DFT results

When CuTaTe2 (copper tantalum telluride) (space group P21/m) is calculated with DFT (r2SCAN), the reflectance (450 nm) is 41 %, the reflectance (550 nm) is 38 %, the reflectance (633 nm) is 37 % and the reflectance (650 nm) is 37 %. We ran DFT (r2SCAN) on MgIrGe (magnesium iridium germanide) (space group P-62m) and found that its reflectance (450 nm) is 47 %, its reflectance (550 nm) is 59 %, its reflectance (633 nm) is 55 % and its reflectance (650 nm) is 54 %.